DFT results

Formula	Symmetry	Functional	Remark	Result
La1 Ni2 Sn2	No. 129	r2SCAN meta-GGA	-	L* 72; a* value 3; b* 5; colour coordinate C* (CIELAB) 6
CuCdBr4	P21/c	r²SCAN+rVV10	-	nearest-neighbour Cu–Br distance 2.45 Å; nearest-neighbour Cd–Br distance 2.72 Å
C1 In1 Sc1 Zr2	No. 123	r2SCAN meta-GGA	-	real part of the dielectric function at 633 nm 18; absorptive part ε2 of the complex permittivity for 633 nm light 16
C9H21CuIN3	P-1	r²SCAN+rVV10	-	formation energy -0.16 eV/atom
Ni5 Si3	No. 108	r2SCAN meta-GGA	metallic, and in good metals electrons carry most of the heat	Pugh's ductility index (B/G) 3.55; longitudinal elastic wave velocity (vl) 5.96 km s⁻¹; transverse sound velocity 2.70 km s⁻¹; Debye-averaged speed of sound 3.04 km s⁻¹; T_Debye 403 K; minimal lattice thermal conductivity (k_min) 1.3 W/(m·K)
Nb1 Pt2	No. 71	r2SCAN meta-GGA	-	interband ε2 averaged over 800–2500 nm 23
C4H4Li2O6	No. 14	r²SCAN+rVV10	-	density-of-states mass of conduction electrons 5.8 mₑ; CB effective density of states at 300 K 3.5e+20 cm^-3; CB1–CB2 separation 0.00 eV; valence-band hole effective mass 7.6 mₑ; valence-band density-of-states effective mass 7.0 mₑ; effective valence band density of states (300 K) 4.7e+20 cm^-3
ScZnAl2	Ama2	r2SCAN meta-GGA	-	G-modulus 55.9 GPa; elastic modulus 139 GPa; Poisson's ratio σ 0.24; calculated density 4.06 g/cm^3; hydrostatic bulk modulus 89.6 GPa; universal anisotropy index (5G_V/GR + KV/KR − 6) 0.13
Mn1 Zn5	No. 8	r2SCAN meta-GGA	-	volume dependence of the magnetic moment, ∂ln m/∂ln V 0.87; hydrostatic bulk modulus 87.2 GPa
La2Pd6SiB	R-3m	r2SCAN meta-GGA	-	plasma frequency ωp 2.81 eV; root mean square (RMS) electron velocity on the Fermi surface 2.66 ×10⁵ m/s; electrical resistivity times electron MFP 18.8 ×10⁻¹⁶ Ω m²; minimum plasma frequency 2.37 eV; plasma frequency along the direction where it is highest 3.53 eV; electrical resistivity times electron mean free path (ρ·λ) for transport along the best axis 12.4 ×10⁻¹⁶ Ω m²
Bi1 Cr1 O4	No. 65	r²SCAN+U	-	separation of the two highest valence bands in the VBM spin channel 0.63 eV
C16H10FNOS	No. 2	r²SCAN+rVV10	-	24 component of the elastic stiffness tensor in Voigt notation 3.0 GPa; 25 component of the elastic stiffness tensor in Voigt notation 0.6 GPa; 26 component of the elastic stiffness tensor in Voigt notation -0.5 GPa; 34 component of the elastic stiffness tensor in Voigt notation 3.3 GPa; 35 component of the elastic stiffness tensor in Voigt notation 2.9 GPa; 36 component of the elastic stiffness tensor in Voigt notation -1.9 GPa